Calculated properties

Crystal	System	Theory	Remark	Reaction energy (final less initial state) [eV]
threefold-coordinated As with a dangling bond (bonded to three Ga) near the HfO₂/GaAs(110) interface	1.2 Å into the GaAs from interface 2, the lower (110) face of GaAs against HfO2, total charge 0, reaction: As• + H2O → As-OH + H	RPBE	one path at one site in one model; the released atom ends up bonded, not free; an end point may not be fully relaxed; the end is hardly a minimum; the path dips below its start; not checked against measurements	1.86
a regular Ga-O bond near the interface of Al2O3 on GaN(0001)	0.1 Å into the amorphous Al2O3 from interface 1, the Ga face, (0001), of GaN against Al2O3, total charge 0, reaction: Ga-O + H2O → Ga-OH + H-O	r2SCAN meta-GGA	one path at one site in one model; an end point may not be fully relaxed; not checked against measurements	0.00
an As dangling bond (backed by one As, one Ga and one In) near the interface of Al2O3 on As-terminated In0.5Ga0.5As(001)	1.4 Å into the In0.5Ga0.5As from interface 2, the lower As-terminated (001) face of In0.5Ga0.5As against Al2O3, total charge 0, reaction: among the atoms of As-H + HCl, a step that breaks As-H, As-H and Ga-As and forms As-As and H-H	r²SCAN+rVV10	one path at one site in one model; not checked against measurements	0.97
near-interface Ge dangling bond with two Si and one Ge back-bonds at SiO₂ on strain-relaxed Si₀.₇₅Ge₀.₂₅(001)	1.4 Å into the Si0.75Ge0.25 from interface 1, total charge 0, reaction: Ge• + H2O → Ge-OH + H	r²SCAN+rVV10	one path at one site in one model; the released atom ends up bonded, not free; the products have a lower arrangement; not checked against measurements	0.80
regular Hf-O bond near the interface of HfO₂ on Si(001)	1.7 Å into the amorphous HfO2 from interface 1, the upper (001) face of Si against HfO2, total charge 0, reaction: among the atoms of Hf-O + H2O, a step that breaks Si-O, Hf-O and O-H and forms Si-O, Si-O and O-H	r2SCAN meta-GGA	one path at one site in one model; not checked against measurements	1.44